Calculated properties

formula  symmetry  system  method  result  experiment
rhombohedral Ni3PtSr2  R-3m  -  DFT-r2SCAN  density 8.664 g/cm³; mean distance to the nearest neighbour 2.791 Å; lattice constant a 5.271 Å; lattice constant c 13.06 Å; mean distance from the Ni site to its 6 nearest neighbours 2.642 Å  -
tetragonal ordered Hf0.5Zr0.5Zn  P4/mmm  -  DFT-PBEsol  density 9.468 g/cm³; mean distance to the nearest neighbour 2.824 Å; lattice constant a 3.273 Å; lattice constant c 6.556 Å; mean distance from the Zn site to its 12 nearest neighbours 2.975 Å  -
orthorhombic ordered ZnS0.6Te0.4  Imm2  -  DFT-r2SCAN  density 4.929 g/cm³; mean distance to the nearest neighbour 2.391 Å; lattice constant a 4.023 Å; lattice constant b 20.20 Å; lattice constant c 5.624 Å; mean distance from the Zn site to its 4 nearest neighbours 2.465 Å  -
hexagonal RuNb2N  P-6m2  -  DFT-r2SCAN  density 9.227 g/cm³; mean distance to the nearest neighbour 2.361 Å; lattice constant a 2.923 Å; lattice constant c 7.318 Å; mean distance from the Nb site to its 3 nearest neighbours 2.219 Å  -
cubic SnIrMnTi  F-43m  -  DFT-r2SCAN  density 11.56 g/cm³; mean distance to the nearest neighbour 2.682 Å; lattice constant a 6.195 Å; mean distance from the Ir site to its 8 nearest neighbours 2.682 Å  -
monoclinic ordered In2Se1.5S1.5  Cm  -  r2SCAN+D3(BJ)  density 5.369 g/cm³; mean distance to the nearest neighbour 2.557 Å; lattice constant a 18.69 Å; lattice constant b 3.862 Å; lattice constant c 6.828 Å; β of the conventional cell 96.08 °  -
tetragonal AgRhSr2  P4/mmm  -  DFT-r2SCAN  density 6.118 g/cm³; mean distance to the nearest neighbour 3.186 Å; lattice constant a 3.647 Å; lattice constant c 7.875 Å; mean distance from the Rh site to its 8 nearest neighbours 3.123 Å  -
rock-salt barium monotelluride  -  biaxially strained by -1.5% in the (001) plane  DFT-r2SCAN  density 5.130 g/cm³; mean distance to the nearest neighbour 3.478 Å; shortest distance from Ba to its first shell of neighbours 3.478 Å; longest distance from Ba to its first shell of neighbours 3.545 Å; strain normal to the (001) plane 0.399 %  unstrained BaTe (Fm-3m): density = 5.13 g/cm³ (298 K)
tetragonal Be4CdS4Se  I-4m2  -  DFT-r2SCAN  density 3.506 g/cm³; mean distance to the nearest neighbour 2.180 Å; lattice constant a 3.581 Å; lattice constant c 26.28 Å; mean distance from the Be site to its 4 nearest neighbours 2.159 Å  -
trigonal Nb2Ta3VC3  P3m1  -  DFT-r2SCAN  density 11.19 g/cm³; mean distance to the nearest neighbour 2.159 Å; lattice constant a 3.089 Å; lattice constant c 14.64 Å; mean distance from the V site to its 3 nearest neighbours 2.080 Å  -
orthorhombic RhPt3  Cmmm  -  DFT-r2SCAN  density 19.16 g/cm³; mean distance to the nearest neighbour 2.762 Å; lattice constant a 5.526 Å; lattice constant b 7.813 Å; lattice constant c 2.762 Å; mean distance from the Rh site to its 12 nearest neighbours 2.763 Å  -
monoclinic Si2SeS2  Cc  -  DFT-PBEsol  density 2.397 g/cm³; mean distance to the nearest neighbour 2.188 Å; lattice constant b 14.39 Å; mean distance from the Si site to its first shell of neighbours 2.268 Å  -